Al₂LaPd (space group No. 63); DFT-r2SCAN; second-order elastic constant C44: 35.9 GPa; second-order elastic constant C55: 66.7 GPa; second-order elastic constant C66: 22.5 GPa
Ca₂Ir₂MgSn₃ (space group No. 8); DFT-r2SCAN; density of states at the Fermi energy including spin-orbit interaction: 0.42 per eV per atom
silver cadmium iodide (Ag₂CdI₄) (space group No. 121); r2SCAN+rVV10; bulk modulus B0: 18 GPa
HfIrPtRh (space group No. 47), recoil-free γ-ray resonance absorption by iridium-193; DFT-r2SCAN; iridium isomer shift referenced to metallic iridium: 0.45 mm/s
C₁₄H₁₂CdN₆O₆ (space group No. 14); r2SCAN+rVV10; effective mass of electrons: 4.10 mₑ
Ca₂Cu₂Si₂Sr (space group No. 166); DFT-r2SCAN; shear modulus μ: 24.0 GPa; elastic modulus (E): 58.3 GPa; Poisson's coefficient ν: 0.21; mass per unit volume: 3.59 g/cm^3; modulus of hydrostatic compression: 21.9 GPa; AU: 6.4
Ag₂CaF₈ (space group No. 15); DFT-HSE06; calculated lowest direct bandgap: 3.51 eV; calculated band-gap energy (incl. SOC): 3.48 eV
CsPbMoF6 (space group Imma); r2SCAN+U; molybdenum 4d occupation number per atom: 3.9; centroid of the occupied Mo 4d PDOS (E_VBM = 0): -2.69 eV; fluorine 2p occupation number per atom: 5.6; centroid of the occupied F 2p PDOS (E_VBM = 0): -4.24 eV
Pd₂Sb₃Sr₃ (space group No. 63); r2SCAN+rVV10; shear modulus μ: 35.4 GPa; elastic modulus (E): 88.7 GPa; Poisson's coefficient ν: 0.25; mass per unit volume: 6.53 g/cm^3; modulus of hydrostatic compression: 59.4 GPa; AU: 0.03
Ba₂BiO₆Yb (space group No. 148); DFT-r2SCAN; EFG Vzz (Ba): 2.62 ×10²¹ V/m²; quadrupole asymmetry parameter for barium: 0.00; absolute value of eQV_zz/h at the barium nucleus: 15.0 MHz; highest zero-field quadrupole resonance frequency of the Ba nuclei: 7.48 MHz; EFG Vzz (Bi): 0.47 ×10²¹ V/m²; quadrupole asymmetry parameter for bismuth: 0.11
Eu₂I₂Te (space group No. 166); r2SCAN+rVV10; europium 5d occupation number per atom: 1.3; europium 4f occupation number per atom: 7.0; centroid of the occupied Eu 4f PDOS (E_VBM = 0): -0.22 eV; tellurium 5s occupation number per atom: 1.6; centroid of the occupied Te 5s PDOS (E_VBM = 0): -11.68 eV; tellurium 5p occupation number per atom: 4.6
La₃Zn₄Zr (space group No. 123); DFT-r2SCAN; mean atomic spin moment of zirconium including its induced spin density: 0.61 μB